r2SCAN run on trigonal Ga₅AlSb₆ (P3m1) (remark: without LO-TO splitting) finished: maximum zone-center phonon frequency (no LO-TO splitting) = 326 cm⁻¹
PET-MAD-S 1.6+D3(BJ) (machine-learned potential) run on trigonal W₃MoS₃Se₅ (P3m1), at 4.5 GPa (remark: without LO-TO splitting) finished: maximum zone-center phonon frequency (no LO-TO splitting) = 425 cm⁻¹
r2SCAN run on MnPd2 (Immm) (remark: not the ground state; doubtful; without LO-TO splitting) finished: maximum zone-center phonon frequency (no LO-TO splitting) = 203 cm⁻¹
SevenNet-0 (machine-learned potential) run on orthorhombic HfTiCoNi (Amm2), on the lattice of HfZrCoNi (remark: without LO-TO splitting) finished: maximum zone-center phonon frequency (no LO-TO splitting) = 192 cm⁻¹